Task: estimate the HSE06 result for an O vacancy in amorphous InGaZnO4 of low density (4.75 g/cm³) (Fermi level at the conduction band minimum, against ½O2) (remark: a learned potential made the glass; not checked against measurements).
Answer: standard deviation of the formation energy over sites, charge state +2 0.66 eV and standard deviation of the formation energy over sites, charge state 0 0.50 eV